Computed values

Fe3Pt2Ni3 intermetallic [P4mm, #99] by r²SCAN => density of states within about 0.4 eV of the Fermi level 0.698 states/eV per atom, spin polarisation near the Fermi level -60.82 %, largest spin moment on one atom 3.261 μB
Nb13Au3 intermetallic [Pmmm, #47], neutral C interstitial defect, niobium-rich, 32 atoms/cell by HSE (remark: doubtful: it includes the strain energy of another functional's geometry) => defect formation energy 0.7 eV
NbV2W3Mo6 intermetallic [Cmmm, #65] by PET-OMAD-S (machine-learned potential) (remark: without LO-TO splitting) => top optical phonon 260 cm-1
GaAl5 intermetallic [P-3m1, #164] by r²SCAN+D3(BJ) => density of states within about 0.2 eV of the Fermi level 0.369 states/eV per atom
titanium tantalum germanide TiTaGe [I4/mmm, #139] by r²SCAN+SOC => density of states within about 0.4 eV of the Fermi level 0.578 states/eV per atom
lanthanum chromium oxide La2CrO6 [C2/c, #15], (001) surface plane, 12.0 Å thick by GGA-PBEsol => surface energy 0.6 J/m2
AlV2C MAX phase, Sb incorporated on the Al sublattice, 1 in every 8 substituted by r²SCAN => density of states within about 0.4 eV of the Fermi level 0.567 states/eV per atom
MgVRu2 intermetallic [P4/mmm, #123], neutral vacant Ru site, 32-site supercell by HSEsol => density of states within about 0.4 eV of the Fermi level 0.454 states/eV per atom